Q: What does LDA on r²SCAN+rVV10 geometries give for an m-Hf₀.₅Zr₀.₅O₂ (1̄11) slab in vacuum (P21/c, 6 cation layers) (Hf and Zr in alternate planes, bare, doped with 1 Sr for Hf and 1 O vacancy per 44 Å² cell, dopants in the outermost cation layer) (remark: not checked against measurements)?
A: The solution energy relative to rock-salt SrO and monoclinic HfO₂ is -0.965 eV per Sr and the E_vac offset change vs. undoped film (dopant-side face − far face) is -1.26 eV.